- m-zirconia, carbon–calcium complex (C_O–Ca_Zr), charge -1, at a 3-fold site of O, C1 symmetry, local vibrational mode: the only one, mainly a stretch of O-C: r²SCAN (remark: its lab check passed, but had no case like this) harmonic vibrational frequency 922 cm⁻¹, harmonic LVM frequency (defect carbon as ¹³C instead of ¹²C) 898 cm⁻¹, harmonic vibrational frequency with ¹⁸O substituted for ¹⁶O at an O site 1.44 Å from the defect C atom 907 cm⁻¹
- monoclinic HfO2 in P21/c, Nb on Hf's site next to interstitial H, charge -1, C1 symmetry, local vibrational mode: the 3rd highest of 3: r²SCAN harmonic vibrational frequency 973 cm⁻¹, harmonic LVM frequency (one oxygen close to the defect as ¹⁸O instead of ¹⁶O) 968 cm⁻¹
- Ru(0001), with a quarter layer of O in hcp hollows (2×2), band of the umbrella of CH3 bonded to Ru (one mode per cell) at the reacting site after the step InMe3 → InMe2* + Me*, slab model with a cell area of 1.0 nm²: r2SCAN+rVV10 (remark: such values missed their lab check in r2SCAN+rVV10; the product may have lower forms) harmonic frequency 1086 cm⁻¹, ν̃_harm with H replaced by ²H 835 cm⁻¹
- diamond-cubic Ge in Fd-3m, Sn on Ge's site next to interstitial Li, at the measured lattice, charge +1, C2v symmetry, local vibrational mode: the highest of 3: GGA-PBEsol vibrational wavenumber in the harmonic approximation using a cell with 64 sites and a single k point 366 cm⁻¹
- a-SiO2 with 4.1 surface OH sites per nm², band of the twist of CH2 bonded to C and N (mixed with the wag of CH2 bonded to C and N; the higher in wavenumber of 2 such; one mode per cell) at the reacting site before the step (O)2Hf(NEtMe)2* + H2O → (O)2Hf(NEtMe)(OH)* + HNEtMe (earlier: Hf(NEtMe)4 binds at O-H and loses NEtMe as HNEtMe, then the grafted group loses NEtMe as HNEtMe to another O-H), slab model with a cell area of 1.5 nm²: rev-vdW-DF2 (remark: such values missed their lab check in r2SCAN+rVV10; one small patch, and a learned potential made the glass) harmonic frequency 1306 cm⁻¹
- AlN (aluminum nitride), boron–zirconium complex (B_Al–Zr_Al), charge -1, Cs symmetry, local vibrational mode: the highest of 2, mainly a stretch of N-B: HSE06 at r2SCAN's lattice harmonic vibrational frequency 1148 cm⁻¹
- zinc-blende ZnS(110), with one H2S for each top Zn, a third of them split into SH and H, band of the antisymmetric S-H stretch of hydrogen-bonded SH2 bonded to Zn (one mode per cell) at the reacting site after the step S-H* + MoO2Cl2 → S-MoO2Cl* + HCl, 1.2 nm² cell: GGA-PBEsol (remark: the product may have lower forms) harmonic frequency 2093 cm⁻¹
- GaN (gallium nitride), lithium–manganese complex (Li_Ga–Mn_Ga), charge 0, Cs symmetry, local vibrational mode: the highest of 7, mostly of atoms other than the defect's Li: RPBE at r2SCAN's lattice harmonic vibrational frequency 781 cm⁻¹
- p(2×2) asymmetric-dimer phase of bare Si(100), band of the rock of CH3 bonded to N (the highest in wavenumber of 3 such; 3 modes per cell) at the reacting site after the step HfCp(NMe2)3 → Hf(C5H5)(NMe2)2* + NMe2*, slab model with a cell area of 1.2 nm²: GGA-PBEsol (remark: the product may have lower forms) harmonic band position averaged over modes with intensities as weights 1197 cm⁻¹
- (0001)-oriented SiC (4H polytype) with one hydrogen atom bonded to each uppermost silicon atom, band of the antisymmetric Hf-N stretch of N bonded to two C and Hf (mixed with the rock of CH3 bonded to N; symmetric N-C stretch of CH3 bonded to N; 2 modes per cell) at the reacting site after the step Si-H* + Hf(NMe2)4 → Si-Hf(NMe2)3* + HNMe2, slab model with a cell area of 1.0 nm²: rev-vdW-DF2 (remark: the product may have lower forms) harmonic band position averaged over modes with intensities as weights 533 cm⁻¹
- (0001) surface of β-Si3N4 bearing 6.0 NH2 and 6.0 NH per square nanometer, band of the rock of NH2 bonded to Si (one mode per cell) at the reacting site after the step N-H* + HfCl4 → N-HfCl3* + HCl, slab model with a cell area of 1.5 nm²: GGA-PBEsol (remark: such values missed their lab check in r2SCAN+rVV10; the product may have lower forms; less sure, as it couples to atoms that were held) harmonic frequency 796 cm⁻¹
- HfSiO4 in I41/amd, N on O's site next to Si on Hf's site, charge 0, Cs symmetry, local vibrational mode: the highest of 3, mainly a stretch of Si-N, in a phonon gap: r²SCAN (remark: its lab check passed, but had no case like this; may depend on the cell's size and k-points) harmonic vibrational frequency 811 cm⁻¹, harmonic vibrational frequency with the defect's ¹⁴N replaced by ¹⁵N 795 cm⁻¹, harmonic wavenumber for ²⁸Si → ³⁰Si substitution at a site 1.77 Å from the N atom of the defect 807 cm⁻¹
- hexagonal lanthanum oxide in P-3m1, silicon–silicon complex (Si_La–Si_La), charge 0, C1 but nearly Cs symmetry, local vibrational mode: the highest of 6, mainly a stretch of O-Si: PBEsol at r2SCAN's lattice (remark: its lab check passed, but had no case like this) harmonic vibrational frequency 839 cm⁻¹
- bare molybdenum (110) substrate, band of the in-plane vibration of H bonded to three Mo (mixed with the up-and-down vibration of H bonded to three Mo; the lower in wavenumber of 2 such; one mode per cell) at the reacting site after the step Et* → CH2=CH2* + H* (earlier: Et is adsorbed alone), slab model with a cell area of 1.1 nm²: rev-vdW-DF2 (remark: such values missed their lab check in r2SCAN+rVV10; the product may have lower forms) harmonic frequency 790 cm⁻¹
- AlAs (aluminum arsenide), carbon–vacancy complex (C_As–V_As), charge 0, Cs symmetry, local vibrational mode: the highest of 11 found about its light atoms, mainly a stretch of Al-C: r²SCAN (remark: the defect has a further local mode, which wasn't calculated) harmonic vibrational frequency 683 cm⁻¹, vibrational wavenumber in the harmonic approximation using a cell with 64 sites and a single k point 694 cm⁻¹, harmonic LVM frequency (defect carbon as ¹³C instead of ¹²C) 661 cm⁻¹
- theta-alumina, hafnium–hydrogen complex (Hf_Al–H_i), charge 0, Cs symmetry, local vibrational mode: the highest of 3: r²SCAN harmonic vibrational frequency 1697 cm⁻¹, vibrational wavenumber in the harmonic approximation using a cell with 100 sites and a single k point 1721 cm⁻¹, wavenumber ν̃ in the harmonic approximation for ²H on the defect's H site 1225 cm⁻¹
- bare W(110), band of the C-H stretch of CH bonded to two C and Ru (5 modes per cell) at the reacting site after the step RuCp2 → Ru(C5H5)* + C5H5*, 1.1 nm² cell: rev-vdW-DF2 (remark: such values missed their lab check in r2SCAN+rVV10; the product may have lower forms) harmonic band position averaged over modes with intensities as weights 3152 cm⁻¹
- bare rhodium (111) substrate, band of the rock of CH3 bonded to In (the 3rd highest in wavenumber of 3 such; 2 modes per cell) at the reacting site after the step InMe3 → InMe2* + Me*, slab model with a cell area of 1.0 nm²: rev-vdW-DF2 (remark: such values missed their lab check in r2SCAN+rVV10; the product may have lower forms) harmonic band position averaged over modes with intensities as weights 618 cm⁻¹
- cubic BAs in F-43m, C on As's site next to interstitial H, charge 0, C3v symmetry, local vibrational mode: the 8th highest of 9, 2-fold degenerate, in a phonon gap: r²SCAN (remark: its lab check passed, but had no case like this) harmonic vibrational frequency 425 cm⁻¹, wavenumber ν̃ in the harmonic approximation for ²H on the defect's H site 413 cm⁻¹, harmonic LVM frequency (defect carbon as ¹³C instead of ¹²C) 419 cm⁻¹
- 2H-tungsten diselenide, nitrogen substitutional on selenium (N_Se), 2H polytype, at the measured lattice, charge 0, C3v symmetry, local vibrational mode: the 2nd highest of 3, 2-fold degenerate: HSE06 harmonic vibrational frequency 582 cm⁻¹
- zinc-blende Si0.5Ge0.5 in F-43m, antimony–fluorine complex (Sb_Si–F_i), an ordered alloy, charge 0, Cs symmetry, local vibrational mode: the 4th highest of 5 found about its light atoms, in a phonon gap: r²SCAN (remark: its lab check passed, but had no case like this; the defect has a further local mode, which wasn't calculated) harmonic vibrational frequency 263 cm⁻¹
- bare iridium (111) substrate, band of the C-H stretch of CH3 bonded to N (the lower in wavenumber of 2 such; 2 modes per cell) at the reacting site after the step SiMe3* → SiMe2* + Me* (earlier: SiMe3(NMe2) dissociates at its bond to NMe2), slab model with a cell area of 1.0 nm²: r2SCAN+rVV10 (remark: such values missed their lab check in r2SCAN+rVV10; the product may have lower forms) harmonic band position averaged over modes with intensities as weights 2840 cm⁻¹, fundamental frequency in the Morse oscillator model 2675 cm⁻¹, ν̃_harm with H replaced by ²H 2061 cm⁻¹